According to a mean-field microkinetic model on r2SCAN+rVV10//rev-vdW-DF2 (worse than guessing on published processes), thermal ALD of HfSi on Si-terminated HfSi(210) (axes b < c < a) from HfF4, then Si2Cl6, then H2 (doses: 10 Pa for 2 s then 100 Pa for 10 s then 100 Pa for 10 s, with 5 s purges) (remark: this model missed its lab check; some by-products' volatility is assumed; no growth of HfSi; that may be false, as this functional puts deposition too far uphill) has a net growth per cycle of hafnium at a deposition temperature of 100 °C of 0.00 atoms/nm², a net growth per cycle of silicon at a deposition temperature of 100 °C of 0.00 atoms/nm², a net growth per cycle of hafnium at a deposition temperature of 400 °C of 0.018 atoms/nm² and a net growth per cycle of silicon at a deposition temperature of 400 °C of 0.018 atoms/nm².